Calculated properties

amorphous HfO2 with 6.7 F per nm², surface Hf atom (bonded to 3 O and 4 F; 2.7 Å below the surface's top heavy atom) / HSE06 ΔSCF on r2SCAN+rVV10 geometries (remark: its lab check passed, but had no case like this; one small patch, and a learned potential made the glass; the surface is metastable, as it has a lower form; its calibration, in a metal, may not carry over; less sure for a transition metal in a compound) / binding energy E<sub>b</sub> of the hafnium 4f7/2 level with respect to the vacuum level on a scale anchored to one measured peak: 22.92 eV
first intermediate in the cleavage of the Ge–Si bond of the SiGe cluster model GeHF<sub>2</sub>-SiH<sub>3</sub> by OH⁻ in water, 3 further explicit waters, etchant at 1 mol/L, associative path; at this point: adduct / ωB97M-V/SMD//B3LYP-D4 / Wiberg bond order (WBO) of the germanium–silicon bond to the leaving group: 0.94 / net atomic charge of the germanium centre from intrinsic atomic orbitals: 1.08 e / IAO-derived partial atomic charge on the Si being displaced: 0.40 e / WBI of the newly formed Ge–O bond: 0.69
the reaction CH2CCHCCH* → CH2CCH* + CHC* on Al-terminated RuAl(100) / r2SCAN+rVV10//rev-vdW-DF2 (remark: the same calculation in rev-vdW-DF2 missed its lab check) / forward barrier E<sub>a</sub>,fwd, referenced to the adsorbed reactant: 1.47 eV / apparent activation energy relative to the gas-phase reactant: -1.79 eV
reaction Co(iPr-amd)2(g) + 4 SiH3Cl(g) → CoSi2(s) + 2 CH3CCH(g) + 2 SiCl2(g) + 4 CH3CN(g) + C2H4(g) + 11 H2(g), iPr-amd: N,N'-diisopropylacetamidinate / ωB97M-V with measured sublimation enthalpies and rev-vdW-DF2's formation energy of the solid (remark: this method missed its lab check) / enthalpy change of the reaction at 298 K: 10.25 eV